Ta3NbO10 (space group Pm), +3.6% biaxial strain in the (001) plane by DFT (LDA) -> conduction-band effective mass 1.19 m_e
Al$_3$PAs$_2$ (space group Imm2, No. 44) by SCAN (remark: doubtful) -> conduction-band effective mass 0.32 m_e
diantimony trisulfide, ultrathin sheet, on the lattice of Sb2Se3 by DFT-PBE -> conduction-band effective mass 0.20 m_e
KLaSn2O6 (space group Fm-3m) by DFT-r2SCAN -> conduction-band effective mass 0.23 m_e
Sn2S3O12 (space group R-3), -3% biaxial strain in the (0001) plane, other dimensions held by rev-vdW-DF2 (remark: doubtful) -> conduction-band effective mass 1.49 m_e
W2Se3Te (space group C2/m) by rVV10 (remark: doubtful) -> conduction-band effective mass 0.59 m_e
ferroelectric LiTaO3 (space group R3c), +1.2% biaxial strain in the (11-20) plane by vdW-DF-cx -> conduction-band effective mass 0.84 m_e
ferroelectric LiNbO3 (space group R3c), +2% uniaxial strain along [11-20] by DFT-PBE -> conduction-band effective mass 1.15 m_e
La$_4$CuAlO$_8$ (space group C2/m, No. 12), -1.2% biaxial strain in the (010) plane by PBE+U (remark: doubtful) -> conduction-band effective mass 1.24 m_e
TiSSe, ultrathin sheet by vdW-DF-C09 -> conduction-band effective mass 0.83 m_e
berlinite-type gallium(III) phosphate, +1.5% biaxial strain in the (0001) plane by DFT-PBEsol (remark: doubtful: the differences between the cells may be largely numerical noise or rounding) -> conduction-band effective mass 0.55 m_e
Ga$_3$AlO$_6$ (space group R3, No. 146) by DFT (LDA) -> conduction-band effective mass 0.26 m_e
SrHfO3 (space group Imma) by LAK -> conduction-band effective mass 0.59 m_e
CSi3O8 (space group R3m) by DFT (LDA) -> conduction-band effective mass 0.70 m_e
In$_5$AlP$_6$ (space group P-4m2, No. 115), at 3 GPa by SCAN -> conduction-band effective mass 0.13 m_e
In$_6$GaAlN$_8$ (space group P3m1, No. 156) by DFT (LDA) -> conduction-band effective mass 0.06 m_e
In$_2$TeSe, ultrathin sheet by DFT (LDA) -> conduction-band effective mass 0.16 m_e
LuScSi$_2$O$_7$ (space group C2, No. 5), +3.6% biaxial strain in the (100) plane, other dimensions held by optB88-vdW -> conduction-band effective mass 2.55 m_e
Ge2SeTe, sheet, +6% biaxial strain in its plane by r2SCAN+rVV10 -> conduction-band effective mass 0.29 m_e
Li$_2$BiNbO$_6$ (space group Amm2, No. 38), -3% uniaxial strain along [010] by DFT-PBE (remark: doubtful: the gap is so narrow that the bands may be inverted) -> conduction-band effective mass 0.65 m_e
aluminium antimonide (space group F-43m, No. 216), -1.2% biaxial strain in the (111) plane by DFT-PBE (remark: doubtful) -> conduction-band effective mass 0.35 m_e; vs experiment: unstrained AlSb (F-43m): electron mass = 0.39 m_e (300 K)
Y3Si6N11 (space group P4bm), +3% biaxial strain in the (001) plane, other dimensions held by DFT-PBEsol -> conduction-band effective mass 1.15 m_e
HfGeO4 (space group P-4m2), at 16 GPa by DFT-PBE -> conduction-band effective mass 0.27 m_e
MgGeO3 (space group C2/m) by revPBE+D3(BJ) -> conduction-band effective mass 0.36 m_e
Ga$_2$AlN$_3$ (space group Cc, No. 9), -3% biaxial strain in the (001) plane, other dimensions held by vdW-DF-cx -> conduction-band effective mass 0.23 m_e
Ba2YInSe5 (space group Cmc21), +1.5% biaxial strain in the (001) plane by DFT-r2SCAN -> conduction-band effective mass 0.25 m_e
tellurium(II) bromide (space group P4$_2$/mnm, No. 136), on the lattice of TeI2 by GLLB-SC -> conduction-band effective mass 0.61 m_e
Ge$_2$ZrHfO$_6$ (space group P4/mmm, No. 123) by DFT-r2SCAN (remark: doubtful) -> conduction-band effective mass 0.30 m_e
Cu2InAlO4 (space group Imm2), -3% biaxial strain in the (100) plane, other dimensions held by DFT-PBEsol -> conduction-band effective mass 0.62 m_e
MgO (space group Fm-3m) by PW91 -> conduction-band effective mass 0.33 m_e
lithium orthotitanate (space group Cmcm, No. 63) by DFT (LDA) (remark: doubtful) -> conduction-band effective mass 4.13 m_e
Ba$_4$PbTi$_5$O$_{15}$ (space group P4/mmm, No. 123) by DFT-r2SCAN -> conduction-band effective mass 0.67 m_e